Relaxed structures from a DFT study of these cases:
- a C dangling bond (backed by three Si) with added SH near the interface of Al2O3 on 4H-SiC(0001)
- a C dangling bond (backed by three Si) near the interface of Al2O3 on 4H-SiC(0001)

They can include metastable forms and reference structures, such as a clean host or a free molecule. Learned potentials proposed many of the starting structures, and made any amorphous part.

A periodic cell (Al50C75H4O81SSi75), relaxed in r2SCAN:
286
Lattice="11.0974 0 0 -0.4268 11.0892 0 0.2194 0.2714 24.2736" pbc="T T T"
C 8.111 0.769 0.098
C 10.253 3.007 0.092
C 3.364 7.533 0.146
C 5.555 9.615 0.147
C 7.25 3.721 0.173
C 4.232 4.431 0.223
C 6.432 6.646 0.174
C 8.685 8.883 0.207
C -0.001 0.103 0.283
C 5.117 1.506 0.333
C 1.353 5.195 0.344
C 2.571 10.486 0.252
C 0.432 8.166 0.383
C 2.158 2.315 0.464
C 9.412 5.936 0.468
Si 4.676 6.196 0.718
Si 6.863 8.388 0.738
Si 6.434 0.249 0.791
Si 8.549 2.487 0.758
Si 5.55 3.255 0.844
Si 3.877 9.198 0.838
Si 8.954 10.667 0.83
Si 0.402 1.822 0.906
Si 10.712 4.635 0.93
Si 7.65 5.416 0.863
Si 1.72 6.978 0.902
Si 0.855 9.909 0.861
Si 3.447 1.054 1.02
Si 2.62 4.021 1.096
Si 9.882 7.693 1.051
C 6.436 0.278 2.718
C 8.568 2.505 2.7
C 4.702 6.226 2.683
C 6.884 8.424 2.68
C 3.86 9.186 2.739
C 8.988 10.648 2.74
C 0.45 1.796 2.798
C 5.575 3.253 2.753
C 10.718 4.708 2.802
C 7.703 5.458 2.755
C 1.746 6.947 2.796
C 0.885 9.934 2.766
C 3.447 1.041 2.857
C 2.604 4.003 2.914
C 9.844 7.689 2.874
Si 5.156 7.94 3.333
Si 1.726 0.552 3.43
Si 9.834 1.286 3.387
Si 6.864 2.011 3.356
Si 8.983 4.219 3.386
Si 5.988 4.985 3.369
Si 3.035 5.747 3.438
Si 0.044 6.447 3.437
Si 8.121 7.188 3.401
Si 2.163 8.687 3.398
Si 10.275 9.437 3.416
Si 7.286 10.145 3.364
Si 4.316 10.886 3.408
Si 3.898 2.765 3.462
Si 0.884 3.493 3.472
C 1.74 0.546 5.318
C 9.847 1.285 5.291
C 6.866 2.014 5.27
C 3.89 2.76 5.338
C 0.89 3.498 5.344
C 8.994 4.234 5.288
C 6.002 4.985 5.275
C 3.034 5.731 5.324
C 0.041 6.45 5.32
C 8.133 7.197 5.293
C 5.159 7.939 5.258
C 2.17 8.68 5.299
C 10.283 9.429 5.305
C 7.292 10.146 5.272
C 4.31 10.887 5.301
Si 6.444 0.288 5.912
Si 3.455 1.03 5.935
Si 0.459 1.77 5.941
Si 8.565 2.51 5.916
Si 5.601 3.256 5.919
Si 2.606 3.998 5.944
Si 10.701 4.728 5.942
Si 7.713 5.472 5.909
Si 4.741 6.222 5.923
Si 1.749 6.954 5.94
Si 9.85 7.696 5.916
Si 6.858 8.429 5.915
Si 3.882 9.165 5.921
Si 0.894 9.908 5.936
Si 8.993 10.651 5.919
C 6.438 0.285 7.805
C 3.459 1.033 7.82
C 0.472 1.767 7.826
C 8.567 2.51 7.809
C 5.608 3.26 7.808
C 2.61 3.993 7.826
C 10.708 4.727 7.824
C 7.73 5.479 7.794
C 4.745 6.22 7.815
C 1.752 6.945 7.826
C 9.858 7.7 7.798
C 6.863 8.429 7.808
C 3.881 9.167 7.823
C 0.903 9.897 7.823
C 8.998 10.652 7.807
Si 8.132 0.781 8.445
Si 5.172 1.53 8.433
Si 10.277 2.993 8.44
Si 7.313 3.771 8.444
Si 4.324 4.49 8.436
Si 9.433 5.981 8.437
Si 8.571 8.925 8.44
Si 10.716 11.124 8.441
Si 2.187 2.266 8.452
Si 1.325 5.218 8.455
Si 6.456 6.701 8.455
Si 3.459 7.444 8.459
Si 0.467 8.17 8.453
Si 5.588 9.651 8.468
Si 2.605 10.405 8.466
C 5.177 1.543 10.312
C 10.269 2.978 10.325
C 4.331 4.483 10.328
C 9.457 5.997 10.307
C 6.468 6.695 10.346
C 8.572 8.932 10.323
C 10.725 11.109 10.326
C 8.111 0.772 10.351
C 2.198 2.274 10.363
C 7.33 3.793 10.351
C 1.331 5.2 10.358
C 3.454 7.438 10.363
C 0.483 8.158 10.351
C 5.578 9.638 10.382
C 2.607 10.421 10.383
Si 0.476 1.755 10.911
Si 8.549 2.499 10.902
Si 5.636 3.267 10.901
Si 2.628 3.999 10.942
Si 10.694 4.724 10.933
Si 4.765 6.211 10.948
Si 8.996 10.65 10.918
Si 6.394 0.275 11.003
Si 3.487 1.069 10.984
Si 7.791 5.529 11.025
Si 1.75 6.911 10.971
Si 9.858 7.714 10.961
Si 6.877 8.411 11.01
Si 3.868 9.157 10.982
Si 0.901 9.875 10.968
H 0.522 1.693 12.384
H 4.734 6.183 12.44
O 10.605 4.689 12.515
O 6.145 0.279 12.632
O 8.415 2.464 12.562
O 5.658 3.227 12.57
O 2.798 4.02 12.619
O 1.845 6.867 12.638
O 9.759 7.888 12.618
O 6.934 8.271 12.611
O 0.875 9.672 12.618
O 9.091 10.733 12.558
O 3.637 1.18 12.674
O 8.023 5.675 12.658
O 3.713 9.253 12.652
Al 4.101 2.983 13.529
Al 4.207 10.839 13.503
Al 9.364 4.138 13.636
Al 8.142 7.398 13.558
Al 2.036 8.484 13.69
Al 10.174 9.441 13.686
Al 9.577 1.049 13.767
Al 6.937 2.427 13.788
Al 2.554 5.439 13.919
O 10.344 2.631 14.073
O 10.452 11.105 14.475
O 7.969 1.045 14.606
O 5.217 2.066 14.638
O 7.781 3.798 14.621
O 8.751 8.874 14.646
O 3.983 4.45 14.68
O 2.716 10.135 14.692
O 2.837 7.101 14.757
O 0.494 8.808 14.814
O 1.279 4.54 14.91
O 1.969 1.601 15.03
O 9.783 5.266 15.002
Al 1.048 10.979 14.993
Al 0.689 2.787 15.052
O 7.618 6.809 15.218
O 5.063 10.675 15.284
Al 8 5.162 15.771
Al 6.732 11.249 15.838
Al 0.149 5.481 15.945
Al 4.819 1.331 16.194
Al 8.113 8.36 16.212
Al 3.748 9.699 16.205
Al 4.519 4.377 16.356
Al 2.845 7.168 16.521
O 10.823 2.349 16.563
O 0.953 6.891 16.644
Al 0.35 8.593 16.62
O 6.292 4.413 16.776
O 4.516 8.077 16.764
O 0.525 10.565 16.753
O 6.451 1.428 16.942
O 7.412 10.018 16.872
O 4.092 2.756 17.041
O 2.29 8.884 17.033
O 3.313 5.5 17.19
O 3.427 11.223 17.206
O 9.055 5.204 17.321
O 9.672 8.311 17.29
Al 0.202 0.975 17.524
O 0.467 4.55 17.471
O 7.268 7.483 17.646
Al 10.058 3.6 17.734
Al 6.829 2.994 17.779
Al 5.615 7.844 18.141
O 8.516 2.779 18.206
Al 1.813 10.309 18.179
Al 2.007 4.859 18.26
Al 8.808 6.708 18.325
O 1.737 1.071 18.437
Al 3.33 1.896 18.401
O 9.605 11.248 18.459
Al 7.174 10.268 18.678
O 0.523 9.003 18.816
O 5.526 9.548 18.829
Al 9.874 9.513 18.991
O 10.714 2.556 19.148
O 2.493 3.362 19.123
O 6.073 3.581 19.384
O 5.19 6.614 19.433
O 7.595 0.696 19.547
O 4.718 1.309 19.461
Al 9.161 1.553 19.455
O 8.205 9.117 19.538
O 7.911 5.742 19.578
O 1.625 5.927 19.561
O 10.092 6.917 19.657
O 2.677 10.343 19.691
Al 4.364 10.617 19.65
Al 6.293 5.276 19.868
Al 1.005 7.574 19.85
Al 1.131 2.63 20.017
O 2.851 8.05 20.451
Al 5.612 2.346 20.588
O 10.02 10.067 20.762
Al 9.064 6.046 20.889
Al 4.157 7.034 20.942
O 1.619 1.276 21.08
O 0.668 3.881 21.273
O 9.536 1.711 21.366
O 3.505 5.423 21.386
Al 1.631 5.516 21.389
Al 8.555 9.188 21.396
O 4.513 10.293 21.379
O 4.229 2.736 21.642
O 0.766 7.104 21.552
O 8.977 4.309 21.665
O 6.387 5.193 21.711
O 8.122 7.416 21.651
Al 2.852 9.434 21.695
Al 0.103 11.019 21.659
O 6.92 2.266 21.833
O 5.536 7.894 21.787
O 1.101 9.612 21.934
O 7.28 10.333 21.946
Al 3.007 1.509 22.19
Al 8.167 0.961 22.332
Al 10.35 3.201 22.252
Al 7.417 3.898 22.469
Al 6.699 6.816 22.504
Al 5.702 9.604 22.451
Al 3.624 4.239 22.745
Al 0.221 8.334 22.784
O 3.33 8.13 22.989
O 2.843 11.067 23.047
O 11.24 0.683 23.15
H 0.057 5.508 23.05
S 10.113 6.356 23.058
O 9.485 9.145 23.055
O 1.944 5.261 23.2
O 2.535 2.771 23.291
H 5.29 1.776 23.515

A periodic cell (Al50C75H4O81SSi75), relaxed in r2SCAN:
286
Lattice="11.0974 0 0 -0.4268 11.0892 0 0.2194 0.2714 24.2736" pbc="T T T"
C 8.156 0.834 0.116
C 10.313 3.151 0.151
C 7.294 3.792 0.175
C 4.265 4.49 0.191
C 6.434 6.708 0.235
C 5.543 9.677 0.2
C 0.022 0.104 0.299
C 5.155 1.572 0.337
C 1.316 5.285 0.301
C 3.382 7.59 0.333
C 0.409 8.336 0.294
C 8.587 8.968 0.335
C 2.208 2.383 0.386
C 9.438 6.062 0.398
C 2.581 10.552 0.368
Si 6.46 0.314 0.812
Si 0.438 1.898 0.811
Si 8.598 2.575 0.754
Si 5.594 3.324 0.847
Si 4.694 6.243 0.784
Si 6.828 8.446 0.837
Si 7.698 5.5 0.858
Si 1.668 7.072 0.873
Si 8.952 10.736 0.895
Si 3.482 1.141 1.035
Si 2.618 4.112 1.009
Si 10.709 4.794 0.992
Si 9.873 7.783 1.034
Si 3.895 9.266 0.956
Si 0.876 9.983 0.985
C 6.452 0.337 2.735
C 0.471 1.832 2.737
C 8.59 2.564 2.701
C 4.71 6.269 2.721
C 6.868 8.475 2.745
C 5.594 3.314 2.753
C 10.715 4.784 2.842
C 7.726 5.516 2.759
C 1.72 7.006 2.784
C 3.872 9.248 2.819
C 0.9 9.981 2.842
C 8.999 10.708 2.78
C 3.465 1.108 2.867
C 2.607 4.06 2.854
C 9.856 7.751 2.873
Si 1.743 0.615 3.442
Si 9.855 1.347 3.387
Si 6.884 2.071 3.361
Si 0.894 3.545 3.438
Si 8.991 4.276 3.403
Si 6.008 5.039 3.382
Si 3.022 5.796 3.423
Si 8.134 7.242 3.416
Si 5.158 7.985 3.39
Si 2.169 8.727 3.439
Si 10.279 9.486 3.449
Si 7.291 10.2 3.396
Si 4.33 10.954 3.44
Si 3.905 2.837 3.45
Si 0.041 6.512 3.464
C 1.747 0.598 5.324
C 9.86 1.336 5.291
C 6.874 2.064 5.273
C 3.895 2.817 5.329
C 0.897 3.539 5.321
C 8.997 4.28 5.298
C 6.012 5.033 5.284
C 3.029 5.777 5.315
C 0.042 6.502 5.339
C 8.142 7.242 5.306
C 5.16 7.981 5.292
C 2.174 8.719 5.326
C 10.284 9.473 5.326
C 7.296 10.195 5.292
C 4.316 10.942 5.321
Si 6.45 0.34 5.924
Si 3.46 1.086 5.938
Si 0.466 1.819 5.942
Si 8.572 2.557 5.92
Si 5.607 3.305 5.921
Si 2.606 4.044 5.938
Si 10.707 4.771 5.94
Si 7.719 5.517 5.922
Si 4.739 6.26 5.931
Si 9.852 7.739 5.937
Si 6.864 8.472 5.93
Si 3.886 9.212 5.941
Si 0.897 9.954 5.946
Si 8.999 10.7 5.928
Si 1.75 6.995 5.955
C 6.442 0.327 7.807
C 3.459 1.074 7.817
C 0.473 1.806 7.823
C 8.568 2.548 7.81
C 5.608 3.299 7.807
C 2.607 4.031 7.822
C 10.71 4.762 7.822
C 7.73 5.516 7.804
C 4.742 6.253 7.818
C 1.752 6.979 7.836
C 9.857 7.735 7.811
C 6.865 8.466 7.815
C 3.884 9.206 7.832
C 0.903 9.936 7.827
C 9.001 10.691 7.812
Si 8.136 0.819 8.443
Si 5.172 1.569 8.428
Si 2.186 2.304 8.448
Si 10.278 3.029 8.437
Si 4.322 4.524 8.439
Si 9.434 6.013 8.445
Si 8.571 8.96 8.446
Si 10.717 11.162 8.445
Si 7.311 3.805 8.451
Si 1.321 5.251 8.46
Si 6.453 6.737 8.459
Si 3.459 7.477 8.463
Si 0.467 8.207 8.459
Si 5.593 9.692 8.469
Si 2.604 10.442 8.463
C 8.116 0.802 10.338
C 5.173 1.572 10.298
C 10.268 3.005 10.315
C 4.325 4.51 10.331
C 9.451 6.019 10.316
C 6.459 6.726 10.345
C 8.567 8.956 10.322
C 10.723 11.138 10.329
C 2.194 2.3 10.353
C 7.324 3.816 10.362
C 1.321 5.225 10.361
C 3.45 7.465 10.36
C 0.475 8.186 10.351
C 5.585 9.677 10.374
C 2.605 10.445 10.368
Si 0.472 1.784 10.909
Si 8.554 2.521 10.895
Si 5.625 3.289 10.907
Si 2.62 4.021 10.937
Si 10.683 4.743 10.941
Si 8.992 10.671 10.911
Si 6.402 0.317 10.983
Si 3.483 1.087 10.958
Si 7.778 5.558 11.03
Si 4.758 6.239 10.952
Si 1.743 6.938 10.966
Si 9.85 7.737 10.962
Si 6.871 8.441 11.011
Si 3.876 9.186 10.963
Si 0.901 9.902 10.967
H 0.512 1.737 12.382
H 4.726 6.206 12.443
O 10.569 4.662 12.522
O 9.059 10.724 12.547
O 6.181 0.373 12.62
O 3.63 1.175 12.641
O 8.437 2.448 12.556
O 5.631 3.207 12.574
O 2.776 4.016 12.61
O 1.816 6.879 12.627
O 9.735 7.894 12.618
O 6.914 8.301 12.612
O 3.771 9.276 12.615
O 0.883 9.693 12.612
O 7.978 5.71 12.659
Al 4.057 2.918 13.514
Al 4.237 10.844 13.477
Al 9.356 4.062 13.645
Al 8.1 7.397 13.561
Al 6.903 2.332 13.738
Al 1.999 8.461 13.684
Al 10.138 9.414 13.691
Al 9.561 1.022 13.762
Al 2.556 5.395 13.928
O 10.334 2.589 14.121
O 10.441 11.082 14.438
O 7.959 0.999 14.601
O 5.161 1.957 14.61
O 7.741 3.737 14.577
O 2.698 10.097 14.611
O 3.971 4.374 14.664
O 2.869 7.065 14.719
O 8.703 8.866 14.651
O 0.451 8.749 14.772
O 1.994 1.581 14.939
O 1.273 4.49 14.925
Al 1.049 10.965 14.899
O 9.755 5.2 15.01
Al 0.701 2.738 15.068
O 7.609 6.776 15.234
O 5.104 10.525 15.18
Al 7.958 5.093 15.722
Al 6.705 11.158 15.793
Al 0.129 5.43 15.937
Al 3.77 9.6 16.081
Al 4.762 1.293 16.19
Al 8.128 8.319 16.235
Al 4.501 4.318 16.336
Al 2.831 7.118 16.486
O 10.902 2.304 16.62
O 0.957 6.831 16.57
Al 0.345 8.532 16.593
O 6.272 4.339 16.739
O 0.5 10.558 16.652
O 4.511 8.023 16.802
O 6.406 1.34 16.898
O 2.259 8.833 16.857
O 7.378 9.972 16.896
O 3.405 11.114 17.037
O 4.068 2.707 17.064
O 3.317 5.449 17.108
O 9.68 8.261 17.238
O 8.964 5.06 17.296
O 0.408 4.585 17.539
Al 0.168 0.864 17.555
Al 6.833 2.907 17.707
Al 10.049 3.531 17.74
O 7.277 7.416 17.691
Al 1.858 10.356 17.877
O 8.515 2.64 18.11
Al 1.996 4.967 18.238
Al 5.627 7.795 18.162
Al 8.66 6.461 18.33
O 1.774 1.006 18.39
Al 3.28 1.96 18.471
O 9.58 11.226 18.559
O 0.528 8.996 18.738
Al 7.159 10.308 18.687
O 5.558 9.472 18.901
O 2.428 3.41 19.118
Al 9.88 8.888 19.076
O 10.63 2.609 19.24
O 6.083 3.415 19.339
O 2.687 9.943 19.329
Al 9.136 1.48 19.424
O 2.028 6.181 19.443
O 7.37 0.802 19.55
O 4.583 1.131 19.459
O 5.297 6.513 19.46
O 7.941 5.488 19.641
O 9.801 7.074 19.592
O 8.185 9.237 19.605
Al 4.284 10.425 19.675
Al 6.308 5.086 19.91
Al 1.04 2.808 20.063
Al 1.663 8.496 20.063
Al 5.878 2.003 20.445
O 3.268 8.211 20.758
Al 9.049 6.097 20.94
Al 4.382 6.97 20.952
O 10.126 9.64 21.047
O 1.524 1.407 21.101
O 0.757 4.19 21.11
Al 1.849 5.629 21.141
O 9.647 1.125 21.216
O 1.021 7.197 21.345
Al 11.227 0.249 21.403
Al 8.413 9.138 21.426
O 3.633 5.423 21.495
O 4.469 10.401 21.456
O 4.434 2.566 21.588
O 7.995 7.394 21.586
O 1.313 9.63 21.582
O 7.138 2.251 21.797
O 9.146 4.379 21.75
O 6.402 5.116 21.766
O 5.567 7.904 21.913
O 7.195 10.362 21.93
Al 3.053 1.463 22.121
Al 2.986 9.477 22.13
H 1.252 7.444 22.253
Al 8.256 0.913 22.367
Al 7.593 3.875 22.471
Al 5.693 9.632 22.511
Al 3.954 4.083 22.648
Al 10.868 4.333 22.627
Al 6.712 6.773 22.587
Al -0.106 9.181 22.768
S 10.267 6.551 22.96
O 1.561 5.142 23.149
O -0.136 11.083 23.136
O 2.8 11.064 23.142
O 2.692 2.791 23.208
O 3.392 8.164 23.207
O 9.159 9.187 23.178
H 5.335 1.817 23.518

A periodic cell (Al50C75H4O81SSi75), relaxed in r2SCAN:
286
Lattice="11.0974 0 0 -0.4268 11.0892 0 0.2194 0.2714 24.2736" pbc="T T T"
C 8.13 0.774 0.12
C 10.262 3.023 0.099
C 5.561 9.622 0.147
C 7.262 3.728 0.181
C 4.252 4.438 0.192
C 6.437 6.655 0.176
C 3.365 7.53 0.159
C 8.687 8.895 0.203
C 0.011 0.108 0.283
C 5.134 1.51 0.33
C 2.576 10.485 0.256
C 2.188 2.329 0.398
C 1.325 5.212 0.433
C 0.429 8.167 0.382
C 9.398 5.943 0.487
Si 4.688 6.206 0.715
Si 6.872 8.397 0.738
Si 6.448 0.253 0.797
Si 8.564 2.496 0.767
Si 3.884 9.202 0.84
Si 8.97 10.67 0.842
Si 0.42 1.837 0.871
Si 5.57 3.258 0.851
Si 7.655 5.429 0.873
Si 1.716 6.999 0.927
Si 0.856 9.908 0.859
Si 3.457 1.058 1.003
Si 10.673 4.658 0.973
Si 9.874 7.689 1.043
Si 2.633 4.024 1.054
C 6.442 0.284 2.721
C 8.574 2.514 2.707
C 4.705 6.229 2.679
C 6.888 8.431 2.682
C 3.864 9.192 2.74
C 8.996 10.655 2.747
C 3.451 1.051 2.843
C 0.467 1.809 2.775
C 5.579 3.26 2.753
C 10.708 4.714 2.836
C 7.701 5.464 2.768
C 1.747 6.957 2.811
C 0.889 9.94 2.766
C 2.61 4.012 2.883
C 9.845 7.698 2.875
Si 5.161 7.947 3.333
Si 1.731 0.56 3.421
Si 9.847 1.296 3.381
Si 6.871 2.017 3.358
Si 8.979 4.227 3.405
Si 5.99 4.993 3.374
Si 3.037 5.752 3.433
Si 0.041 6.456 3.447
Si 8.125 7.195 3.405
Si 2.166 8.696 3.405
Si 10.28 9.442 3.419
Si 7.293 10.152 3.367
Si 4.32 10.895 3.404
Si 3.898 2.774 3.453
Si 0.891 3.503 3.464
C 1.743 0.554 5.312
C 9.855 1.294 5.287
C 6.869 2.021 5.271
C 3.891 2.768 5.33
C 0.897 3.505 5.34
C 8.993 4.24 5.301
C 6.002 4.992 5.279
C 3.037 5.736 5.321
C 0.042 6.46 5.328
C 8.136 7.204 5.297
C 5.162 7.945 5.258
C 2.173 8.689 5.303
C 10.287 9.436 5.308
C 7.295 10.153 5.274
C 4.312 10.896 5.298
Si 6.446 0.295 5.912
Si 3.457 1.038 5.931
Si 0.465 1.779 5.939
Si 8.568 2.516 5.918
Si 5.602 3.263 5.918
Si 2.609 4.005 5.942
Si 10.704 4.734 5.943
Si 7.713 5.48 5.915
Si 4.742 6.229 5.924
Si 1.751 6.961 5.941
Si 9.851 7.704 5.921
Si 6.861 8.436 5.917
Si 3.885 9.173 5.921
Si 0.897 9.917 5.936
Si 8.998 10.659 5.918
C 6.44 0.293 7.805
C 3.461 1.04 7.817
C 0.475 1.774 7.825
C 8.569 2.515 7.812
C 5.609 3.267 7.807
C 2.612 4 7.826
C 10.711 4.734 7.826
C 7.73 5.487 7.798
C 4.746 6.228 7.816
C 1.754 6.952 7.828
C 9.859 7.708 7.803
C 6.864 8.437 7.811
C 3.883 9.175 7.824
C 0.905 9.905 7.824
C 9 10.66 7.808
Si 8.134 0.787 8.446
Si 5.173 1.537 8.432
Si 10.279 3 8.441
Si 7.314 3.778 8.445
Si 4.326 4.498 8.435
Si 9.435 5.988 8.44
Si 8.572 8.932 8.443
Si 10.718 11.131 8.442
Si 2.189 2.273 8.45
Si 1.327 5.225 8.456
Si 6.457 6.709 8.457
Si 3.461 7.451 8.46
Si 0.469 8.178 8.455
Si 5.59 9.658 8.469
Si 2.606 10.413 8.466
C 5.178 1.55 10.312
C 10.271 2.986 10.326
C 4.332 4.49 10.328
C 9.458 6.005 10.31
C 6.469 6.703 10.349
C 8.572 8.939 10.326
C 10.725 11.117 10.328
C 8.112 0.779 10.352
C 2.199 2.281 10.362
C 7.331 3.8 10.352
C 1.333 5.208 10.359
C 3.454 7.445 10.364
C 0.483 8.165 10.354
C 5.579 9.646 10.382
C 2.608 10.428 10.383
Si 0.477 1.762 10.912
Si 8.55 2.506 10.902
Si 5.637 3.274 10.899
Si 2.629 4.006 10.94
Si 10.696 4.732 10.934
Si 4.765 6.218 10.949
Si 8.997 10.658 10.919
Si 6.395 0.282 11.003
Si 3.488 1.076 10.982
Si 7.792 5.537 11.028
Si 1.752 6.919 10.973
Si 9.858 7.722 10.966
Si 6.876 8.419 11.012
Si 3.869 9.164 10.983
Si 0.901 9.882 10.971
H 0.525 1.7 12.385
H 4.731 6.189 12.441
O 10.606 4.701 12.517
O 6.144 0.286 12.632
O 8.416 2.471 12.562
O 5.659 3.234 12.569
O 2.798 4.026 12.617
O 1.846 6.874 12.64
O 9.754 7.899 12.625
O 6.93 8.28 12.614
O 0.874 9.677 12.622
O 9.089 10.74 12.559
O 3.637 1.188 12.673
O 8.023 5.683 12.663
O 3.713 9.261 12.652
Al 4.1 2.988 13.524
Al 4.203 10.845 13.499
Al 9.364 4.148 13.634
Al 8.137 7.409 13.564
Al 2.029 8.495 13.694
Al 10.165 9.451 13.693
Al 9.577 1.06 13.764
Al 6.937 2.433 13.784
Al 2.558 5.449 13.916
O 10.345 2.641 14.068
O 10.449 11.116 14.475
O 7.969 1.051 14.602
O 5.219 2.074 14.634
O 7.783 3.804 14.622
O 3.987 4.457 14.673
O 8.738 8.888 14.657
O 2.708 10.14 14.691
O 2.834 7.112 14.762
O 0.483 8.818 14.822
O 1.283 4.548 14.907
O 1.972 1.61 15.025
Al 0.691 2.794 15.045
O 9.784 5.272 15.006
Al 1.042 10.99 15
O 7.616 6.818 15.225
O 5.057 10.677 15.282
Al 8.003 5.17 15.771
Al 6.73 11.248 15.827
Al 0.154 5.489 15.941
Al 4.819 1.335 16.186
Al 8.103 8.367 16.226
Al 3.739 9.704 16.205
Al 4.527 4.38 16.346
Al 2.841 7.175 16.527
O 10.825 2.358 16.554
Al 0.338 8.599 16.628
O 0.947 6.898 16.651
O 6.299 4.421 16.769
O 4.508 8.082 16.791
O 0.505 10.584 16.763
O 6.455 1.43 16.931
O 7.395 10.03 16.887
O 4.099 2.761 17.038
O 2.279 8.896 17.025
O 3.321 5.498 17.176
O 3.406 11.236 17.19
O 9.057 5.207 17.326
O 9.658 8.32 17.296
Al 0.18 0.997 17.543
O 0.477 4.552 17.466
Al 10.067 3.606 17.726
O 7.265 7.478 17.665
Al 6.848 2.997 17.752
O 8.531 2.776 18.189
Al 2.028 4.836 18.24
Al 5.614 7.835 18.169
Al 1.79 10.313 18.171
Al 8.806 6.701 18.338
O 1.726 1.085 18.45
Al 3.347 1.878 18.393
O 9.561 11.269 18.465
Al 7.146 10.321 18.69
O 0.505 8.999 18.796
O 5.522 9.546 18.845
Al 9.855 9.53 18.988
O 10.726 2.553 19.134
O 2.518 3.353 19.127
O 4.733 1.258 19.425
O 6.13 3.543 19.378
Al 9.157 1.585 19.476
O 1.674 5.924 19.531
O 5.2 6.578 19.461
O 8.183 9.176 19.543
O 7.518 0.783 19.57
O 7.934 5.743 19.607
O 10.108 6.929 19.656
O 2.641 10.331 19.682
Al 4.324 10.572 19.655
Al 0.966 7.549 19.82
Al 6.322 5.243 19.877
Al 1.15 2.596 20.003
Al 5.8 2.187 20.504
O 2.891 8.041 20.453
O 10.033 10.073 20.755
Al 9.089 6.075 20.933
Al 4.174 7.02 20.975
O 1.651 1.262 21.089
O 0.693 3.875 21.244
Al 1.667 5.483 21.328
O 9.567 1.72 21.361
Al 8.558 9.208 21.404
O 4.495 10.288 21.387
O 3.499 5.401 21.491
O 0.809 7.077 21.518
O 4.383 2.637 21.593
O 8.965 4.299 21.633
O 8.094 7.45 21.612
O 6.362 5.174 21.733
Al 2.843 9.389 21.722
Al 0.127 10.998 21.672
O 5.534 7.899 21.811
O 6.989 2.249 21.863
O 7.283 10.362 21.943
O 1.094 9.573 21.951
Al 3.068 1.488 22.159
Al 10.363 3.259 22.249
Al 8.229 0.966 22.373
Al 5.712 9.62 22.45
Al 7.441 3.893 22.478
Al 6.718 6.826 22.508
Al 3.932 4.097 22.649
Al 0.201 8.269 22.78
O 3.318 8.096 23.001
O 11.235 0.679 23.148
H 0.559 5.496 23.091
S 10.147 6.298 23.057
O 9.476 9.176 23.055
O 2.836 11.06 23.051
O 2.645 2.825 23.221
O 1.587 5.281 23.231
H 5.332 1.765 23.512
